Calculated properties

pristine Ta(110), surface Ta atom (bonded to 2 H and 10 Ta, and to P of the adsorbate; 0.2 Å above the adsorbate-free surface's top heavy atom) beside reacted PH3 (split into P (on Ta) and 3 × H (on Ta)), adsorbed at a surface density of 0.81 × 10¹⁴ per cm² by RPBE ΔSCF on r2SCAN+rVV10 geometries (remark: its lab check passed, but had no case like this; other products may be lower) -> BE(Ta 4f7/2) relative to the Fermi edge with single-line experimental calibration 22.36 eV, ΔE_B(Ta 4f7/2) relative to the substrate line 0.80 eV